Calculated properties

kesterite Cu2ZnSnSe4, substitutional Sc impurity at the Cu site (site 1 of 2), 1 in 10 | DFT (r2SCAN) (remark: doubtful) | substitutional energy: -1.71 eV
In3SbTe2 in P-3m1 | DFT (r2SCAN) | DOS near EF (about ±0.2 eV): 0.269 states/eV per atom
Mo5Ag in P2/m, (100) surface, 8.0 Å film | hybrid DFT (HSE06) | DOS near EF (about ±0.2 eV): 0.513 states/eV per atom
full-Heusler MgPd2Sb | r²SCAN+rVV10+SOC | DOS near EF (about ±0.4 eV): 0.304 states/eV per atom
MgLaCu2, slab cut parallel to the (10-10) plane, about 8 Å thick, with Co for the outermost Cu | PBEsol+SOC | workfunction: 3.09 eV
La2Pd3AlSi4 in P-4m2, neutral Si vacancy (site 1 of 3), 40-atom cell, from the pure elements | hybrid DFT (HSE06) (remark: doubtful: it includes the strain energy of another functional's geometry) | energy of formation: 1.43 eV
BaCuSi(11-20) surface in P-6m2, 10.3 Å film | r²SCAN+SOC | calculated energy gap: 0.00 eV
Ga7AlP8 in Pm, neutral H in an interstitial position, 32-atom cell | DFT (PBEsol) (remark: doubtful: the moment doesn't fit the electron count, so bands are partly filled on this k-mesh) | net spin magnetization integrated over the cell: 0.845 Bohr magnetons | largest single-site spin moment (m_max): 0.046 Bohr magnetons
TiTa2NbC4 in P4mm, Mo substituting for Ta (site 1 of 2), 1 in 8 | DFT (PBEsol) (remark: doubtful) | substitutional energy: 1.40 eV
Ga4S3Te3 in Cm, two-dimensional (2D) nanosheet, 2 layers | r²SCAN+D3(BJ)+SOC | DOS near EF (about ±0.2 eV): 0.149 states/eV per atom
Au4Ag in C2/m, substitutional In impurity at the Au site, 1 in 24 | r²SCAN+D3(BJ) | substitutional energy: -0.45 eV
Ni3Al3Ga in R-3m | BLYP (remark: doubtful: it includes the strain energy of another functional's geometry) | enthalpy of formation: -0.45 eV atom⁻¹